Calculated properties

Calculations on the (110) surface of Ge4SeTe3 in P2/c (10.4 Å film) with r2SCAN meta-GGA (remark: doubtful: the cells may differ in a second way, such as a distortion that only some of them made, so their differences needn't come from the stated change) yield an electron affinity (EA) of 3.64 eV. Calculations on the (010) surface of Y2ScGaN4 in C2/m (6.5 Å film) with r²SCAN+D3(BJ) yield an electron affinity (EA) of 1.79 eV. With DFT (PBEsol), we obtain for As₂AuCs₃K₂ (112̄0) in R3̄m (t_film = 6.0 Å) (remark: doubtful: the result may have an error that comes from the set-up or the analysis) an electron affinity (EA) of 1.45 eV. Calculations on a sheet of In2S2Se in R-3m (2 layers) with HSEsol (remark: doubtful: the cells may differ in a second way, such as a distortion that only some of them made, so their differences needn't come from the stated change) yield an electron affinity (EA) of 5.25 eV. Calculations on CdSe₂Te₂Zn₃ (112̄0) in R3m (t_film = 6.3 Å) with HISS yield an electron affinity (EA) of 3.37 eV. Calculations on CdPbSn₂Te₄ (010) in C2/m (t_film = 11.1 Å) with rev-vdW-DF2 yield an electron affinity (EA) of 4.20 eV. With HSE06 hybrid DFT, we obtain for AsGa₄InSb₄ (010) in Cm (t_film = 8.6 Å) an electron affinity (EA) of 3.72 eV. Calculations on GeN₂OSi (010) in Cc (t_film = 8.5 Å) with DFT (PBEsol) yield an electron affinity (EA) of 4.35 eV. Calculations on a two-dimensional crystal of Pt₄S₂Se₃Te₃ with r²SCAN+D3(BJ)-ATM (remark: doubtful) yield an electron affinity (EA) of 4.13 eV. With DFT-LDA, we obtain for the (100) surface of MgZn2Te3 in I-4m2 (4.4 Å film) an electron affinity (EA) of 3.39 eV. Calculations on the (11-20) surface of BeCdSSe in P3m1 (9.5 Å film) with PBEsol+D3(BJ) yield an electron affinity (EA) of 3.69 eV. Calculations on the (100) surface of Ag3AsS4 in Pmn21 (7.7 Å film) with r²SCAN+D3(BJ)-ATM yield an electron affinity (EA) of 4.14 eV. With r2SCAN meta-GGA, we obtain for the (100) surface of CsPbBr₃ (cesium lead bromide) in Cmcm (t_film = 6.7 Å) an electron affinity (EA) of 2.64 eV. With DFT (PBEsol), we obtain for the (110) surface of Sr₂Nb₂O₇ (strontium pyroniobate) in C2/m (t_film = 16.9 Å) an electron affinity (EA) of 2.39 eV. With mBEEF, we obtain for the (010) surface of MgCdSSe in Pm (6.2 Å film) an electron affinity (EA) of 3.59 eV. With r2SCAN meta-GGA, we obtain for the (111) surface of antifluorite Mg2Ge in Fm-3m (3.7 Å film) an electron affinity (EA) of 2.54 eV.